Computed values

Crystal  System  Theory  Remark  Result
Cu substituting for Al at the Σ3 (111)[1-10] symmetric tilt grain boundary in CsCl-type RhAl  most stable site, one solute atom per 0.61 nm²  DFT-r2SCAN  -  minimum Cu-Al distance from the solute 2.25 Å; minimum Cu-Rh distance from the solute 2.53 Å; Voronoi cell volume of the Cu solute 13.7 Å^3
Cu substituting for Al at the Σ3 (112)[1-10] symmetric tilt grain boundary in CsCl-type RuAl  most stable site, one solute atom per 0.87 nm²  DFT-r2SCAN  a lower, rearranged form isn't counted; the host has moments that may be an artifact  minimum Cu-Al distance from the solute 2.54 Å; minimum Cu-Ru distance from the solute 2.56 Å; atoms-in-molecules (AIM) charge of the Cu solute atom -0.11 e; atomic magnetic moment of the Cu solute, Hirshfeld partitioning 0.01 μB; Voronoi cell volume of the Cu solute 13.4 Å^3
Cu at the Al site in the (111)-oriented Al3Sc/TiN coincidence-lattice interface with Ti-terminated TiN  most stable site, solute coverage 1 atom per 0.87 nm², 1:4 coincidence cell, 0° rotation, TiN strained -3.4% and -3.4%  DFT-r2SCAN  an idealized interface, with no sites tried inside the TiN  minimum Cu-Al distance from the solute 2.76 Å; minimum Cu-Sc distance from the solute 2.82 Å; Voronoi cell volume of the Cu solute 16.6 Å^3
copper substituted for aluminum at the symmetrical Σ11 (113)[1-10] tilt boundary in Al3Sc with the L1_2 structure  solute at its minimum-energy site, area per solute 1.11 nm²  DFT-r2SCAN  -  minimum Cu-Al distance from the solute 2.61 Å; minimum Cu-Sc distance from the solute 2.90 Å; atoms-in-molecules (AIM) charge of the Cu solute atom -0.99 e; Voronoi cell volume of the Cu solute 16.6 Å^3